First-principles data

Compound, Symmetry, Theory, Vibrational free energy (50 K) [meV/atom], Vibrational free energy (100 K) [meV/atom], Vibrational free energy (200 K) [meV/atom], Vibrational free energy (298 K) [meV/atom], Vibrational free energy (600 K) [meV/atom], Vibrational free energy (1000 K) [meV/atom]
CdZnS2, Pmc21, DFT-r2SCAN, 35, 31, 12, -18, -149, -382